Compound  Space group  Method  ΔH<sub>f</sub> [eV/atom]
triclinic Na<sub>2</sub>ThGe<sub>2</sub>O<sub>7</sub>  P-1  r²SCAN  -2.45